DFT results

crystal	symmetry	theory	remark	result
InAl<sub>2</sub>N<sub>3</sub>	Cc, no. 9	r²SCAN	-	max. polar LO freq. 834 cm-1
CsSnS<sub>3</sub>	P-1, no. 2	r2SCAN+rVV10	without LO-TO splitting	maximum zone-center phonon frequency (no LO-TO splitting) 470 cm-1